Calculated properties

PBE gives the (001) B1 RbF surface (thickness t = 14.4 Å) an E_vac − E_CBM of 0.81 eV.
SCAN gives the (110) TiSnO4 surface (space group I41md) (thickness t = 9.5 Å) an ionisation energy of 8.19 eV.
PBE gives a neutral N monovacancy in YN (space group F-43m) (supercell of 32 atoms) an average outward displacement of the defect's nearest neighbors of 0.088 angstrom and a max. displacement of host atoms of 0.088 angstrom.
PBEsol predicts that a neutral Nb monovacancy in A15 Nb3Ge (32-atom supercell, Nb-rich conditions) has a formation enthalpy of 2.00 eV.
PBE predicts that the (100) FeAsS surface (space group P21/c) (thickness t = 10.4 Å) (remark: doubtful: it includes the strain energy of another functional's geometry) has a surface energy σ of 1.07 J/m².
PBE gives the (110) chalcopyrite AlCuTe2 surface (thickness t = 10.8 Å) an ionisation energy of 5.04 eV.
PBEsol0 gives Sn incorporated on the As sublattice (site 3 of 3) in ordered AlP0.5As0.5 (space group Cm) (8.33% Sn-doped) (remark: doubtful) a calculated largest Eg near the Fermi energy of 1.306 eV and a cell spin magnetic moment of 1 μB.
r2SCAN gives the (111) L12 PtFe3 surface (space group Pm-3m) (thickness t = 8.5 Å) a work function of 5.00 eV.